First-principles data

Calculations on a pair made of a C atom occupying an O lattice site and a La atom occupying an Al lattice site in alpha-Al2O3 [R-3c] (charge +1, spin 1/2, about C1 symmetry, nucleus: Al with 6 O at 1.83 to 2.03 Å, 2.53 Å from the atom with the most spin) with HSE06 (remark: this charge is never the stable one; the sign means little, as η is near 1) yield a quadrupole coupling constant C_Q(²⁷Al) of 2.13 MHz and a η of 0.97.
With DD-PBE0 on HSE06 geometries, we obtain for a Ru atom occupying an Al lattice site in AlN (charge 0, spin 1/2, about C1 symmetry, nucleus: Al with 4 N at 1.88 to 1.89 Å, 3.15 Å from the atom with the most spin) a quadrupole coupling constant C_Q(²⁷Al) of -1.71 MHz and a local spin population from Voronoi analysis of 0.007 electrons.